We ran HISS+SOC on the (010) surface of LaRuSi2 (P21/m) (4.1 Å film) (remark: doubtful) and found that its DOS near EF (about ±0.2 eV) is 0.369 states/eV per atom.
We ran DFT-HSE06 on the (010) surface of ScYO4 (Cm, no. 8) (7.1 Å thick film) and found that its theoretical Eg (direct) is 4.106 eV.
We ran DFT-HSE06 on a thin film exposing the (010) face of BiScS2 (~7 Å thick ({11-20} of the parent hexagonal lattice)) (remark: doubtful) and found that its electron affinity is 3.77 eV.
When a neutral Cr-on-vanadium antisite (Cr_V) (8-fold site) in CrW3V4 (P4/mmm, no. 123) (32-atom supercell, elemental reference states) is calculated with DFT-HSE06 (remark: doubtful: it includes the strain energy of another functional's geometry), the ΔEf is 1.00 eV.
When a neutral W vacancy (site 3 of 3) in NbW3S6Se2 (P3m1) (48-atom cell) is calculated with r²SCAN+D3(BJ), the DOS near EF (about ±0.4 eV) is 0.350 states/eV per atom.
When substitutional In on the Zn site (InZn) (site 4 of 4) in Zn4Hg2STe5 (P1, no. 1) (sublattice concentration 1/12) is calculated with DFT-r2SCAN, the theoretical widest band gap in the vicinity of the Fermi level is 0.480 eV and the theoretical E_gap (HOMO-LUMO) is 0.000 eV.
We ran rSCAN on Ga4PSb3 (P-43m, no. 215) (remark: doubtful: the cell isn't fully relaxed) and found that its E_form is -0.25 eV per atom.
We ran DFT (LDA) on the (11-20) surface of Au2Pd (R-3m, no. 166) (4.3 Å thick film) (remark: doubtful) and found that its DOS near EF (about ±0.2 eV) is 0.697 states/eV per atom.
When Zn2SeTe (I-42d) is calculated with PET-OMat-S (machine-learned potential), the average volume per atom is 26.5 Å3/atom.
We ran SG4 on Pb3Zr5 (P63/mcm, no. 193) and found that its DOS near EF (about ±0.4 eV) is 0.727 states/eV per atom.
When the (100) surface of Zr2Sb (I4/mmm, no. 139) (10.2 Å thick film) is calculated with DFT (LDA) (remark: doubtful: it includes the strain energy of another functional's geometry), the surface energy per unit area is 1.80 J m-2.
We ran DFT-PBEsol on substitutional Bi on the S site (BiS) in a sheet of TaS2 (sublattice concentration 1/24) (remark: doubtful) and found that its work function φ is 4.90 eV.